First-principles data

- Sn_Si at the a-Ti$_{0.33}$Si$_{0.67}$/Si contact (plane 5, site 4, 4 Si neighbours, sample 4): PET-MAD (a learned potential, unrelaxed) segregation energy E$_{seg}$ from the bulk -0.0997 eV
- Sn_Si at the a-Zr$_{0.50}$Si$_{0.50}$/Si contact (plane 4, site 1, 4 Si neighbours, sample 2): HSE06 + SOC segregation energy E$_{seg}$ from the bulk 0.164 eV, electron SBH shift -0.0294 eV